DFT results

formula; case; theory; remark; result
gaseous [MoI5]2; -; PBE0-D3(BJ); a ground state's spin is unsure; "closest Mo-I separation between the central atom and its ligands 2.599 Å; longest Mo–I distance from central atom to ligand 2.851 Å; IAO atomic charge at the Mo center 0.65 e; net Bader charge on the Mo center 1.34 e; M–M distance, where M is the central atom 4.439 Å"
gaseous MoI3⁻; quintet, anion of: molybdenum triiodide; ωB97X-D3(BJ); -; "smallest molybdenum–iodine internuclear separation (central atom to ligand) 2.646 Å; longest Mo(center)–I(ligand) distance 2.687 Å; smallest angle subtended at molybdenum by two bonded iodine atoms 106 deg; ∠(I–Mo–I)_max 147 deg"